{"compound": "clean Pt(111)", "system": "Cl atom (in Cl2Si; bonded to Si; one of 2 alike) of reacted SiH2Cl2 (split into Cl2Si (on Pt) and 2 × H (on Pt)), areal coverage of 0.94 per square nanometer", "method": "RPBE ΔSCF on r2SCAN+rVV10 geometries", "remark": "not checked against measurements; other products may be lower", "ΔBE(Cl 2p3/2) vs. Cl bonded to Si in SiH₂Cl₂(g) (adsorbate-free surface work function Φ added) [eV]": -2.09}
{"compound": "Ir(111)-(2×2) with 0.25 ML of O in fcc sites", "system": "Cl atom (bonded to Ir of the surface; one of 3 alike) of reacted SnCl4 (split into ClSn (on Ir) and 3 × Cl (on Ir)), areal coverage of 0.98 per square nanometer", "method": "RPBE ΔSCF on r2SCAN+rVV10 geometries", "remark": "not checked against measurements; other products may be lower", "ΔBE(Cl 2p3/2) vs. Cl bonded to Sn in SnCl₄(g) (adsorbate-free surface work function Φ added) [eV]": -3.28}
{"compound": "hydroxylated α-cristobalite SiO₂(101) (single silanols, 4.9 OH/nm²)", "system": "Cl atom (in Cl3HTa; bonded to Ta; Cl-Ta 2.25 Å) of the adsorbed product of the step O-TaCl4* + SiH4 → O-TaHCl3* + SiH3Cl (earlier: TaCl5 binds at O-H and loses Cl as HCl), areal coverage of 0.61 per square nanometer", "method": "HSE06 ΔSCF on r2SCAN+rVV10 geometries", "remark": "not checked against measurements; the product may have lower forms", "EB(Cl 2p3/2) minus mean EB of the 5 Cl bonded to Ta in gaseous TaCl₅ [eV]": -0.28}
{"compound": "clean Rh(111)", "system": "Cl atom (bonded to W; one of 2 alike) of intact adsorbed WCl6, areal coverage of 1.01 per square nanometer", "method": "RPBE ΔSCF on r2SCAN+rVV10 geometries", "remark": "not checked against measurements; at best metastable, as a reacted form is lower; a charge-transfer final state, so the main line may lie higher", "ΔBE(Cl 2p3/2) vs. Cl bonded to W in WCl₆(g) (adsorbate-free surface work function Φ added) [eV]": -3.05}
{"compound": "bare α-Al2O3(0001)", "system": "Cl atom (bonded to Al of the surface) of the adsorbed product of the step BCl3 → BCl2* + Cl*, coverage 0.73 per nm²", "method": "HSE06 ΔSCF on r2SCAN+rVV10 geometries", "remark": "not checked against measurements; the product may have lower forms", "Cl 2p3/2 BE shift (reference: Cl attached to B in BCl₃ vapor) [eV]": -3.71}
{"compound": "clean monoclinic HfO₂(1̄11) surface", "system": "Cl atom (in Cl5W; bonded to W, and to Hf of the surface; one of 2 alike) of reacted WCl6 (split into Cl5W (on Hf and O) and Cl (on Hf)), areal coverage of 0.76 per square nanometer", "method": "r2SCAN ΔSCF on r2SCAN+rVV10 geometries", "remark": "not checked against measurements; other products may be lower", "Cl 2p3/2 BE shift (reference: Cl attached to W in WCl₆ vapor) [eV]": -1.59, "Cl 2p3/2 binding-energy shift excluding final-state relaxation, relative to Cl bound to W in gaseous WCl₆ [eV]": -0.74, "electronic relaxation part of the chlorine 2p3/2 XPS shift, referenced to Cl attached to W in WCl₆ vapour [eV]": -0.85}
{"compound": "clean Si(100)-p(2×2) surface with asymmetric dimers", "system": "Cl atom (bonded to Ta; Cl-Ta 2.30 Å) of intact adsorbed TaCl5, areal coverage of 0.85 per square nanometer", "method": "HSE06 ΔSCF on r2SCAN+rVV10 geometries", "remark": "not checked against measurements; partly dissociated, with a bond stretched by over 18%; at best metastable, as a reacted form is lower; less sure, as electrons probably drifted into a level that the hole pulls down; a charge-transfer final state, so the main line may lie higher", "EB(Cl 2p3/2) minus mean EB of the 5 Cl bonded to Ta in gaseous TaCl₅ [eV]": -1.70}
{"compound": "AlN(0001), with three F for every four top Al atoms", "system": "Cl atom (bonded to Zr; one of 2 alike) of intact adsorbed ZrCl4, coverage 1.00 per nm²", "method": "r2SCAN ΔSCF on r2SCAN+rVV10 geometries", "remark": "not checked against measurements; the slab has an unscreened polarization field; a bond of the surface opens", "Cl 2p3/2 BE shift (reference: Cl attached to Zr in ZrCl₄ vapor) [eV]": -1.13, "Cl 2p3/2 binding-energy shift excluding final-state relaxation, relative to Cl bound to Zr in gaseous ZrCl₄ [eV]": -0.14, "electronic relaxation part of the chlorine 2p3/2 XPS shift, referenced to Cl attached to Zr in ZrCl₄ vapour [eV]": -0.99}
{"compound": "fluorinated wurtzite ZnO(10-10), with 11.9 F per nm²", "system": "Cl atom (bonded to 2 Zn of the surface) of reacted AlMe2Cl (split into C2H6Al (on F, O and Zn) and Cl (on Zn)), coverage 0.75 per nm²", "method": "PBEsol ΔSCF on r2SCAN+rVV10 geometries", "remark": "not checked against measurements; the surface is metastable, as it has a lower form; other products may be lower", "Cl 2p3/2 CLS relative to Cl bonded to Al in gas-phase dimethylaluminium chloride [eV]": 0.06}